the study of adsorption in HSE06 (starting from r2SCAN's structures) predicts that the (100) surface plane of AgScV₂O₇ [P2₁/c] (slab: large) has a H₂O adsorption energy (HSE06) of -0.98 eV.
r2SCAN predicts that Sc₂OSe₂ [C2/m] has a mass per unit volume of 4.32 g/cm3, an E_hull (compound itself excluded from the hull) of 44 meV/atom and a cohesive energy of 5.75 eV atom⁻¹.